chromium trifluoride (CrF3) [#62]
functional: r²SCAN+U
electron density of states mass: 7.8 m_e
effective density of conduction states at 300 K: 5.4e+20 per cm³
distance to the next conduction band of its spin: 0.00 eV
hole mass: 10 m_e
hole density of states mass: 13 m_e
effective density of valence states at 300 K: 1.1e+21 per cm³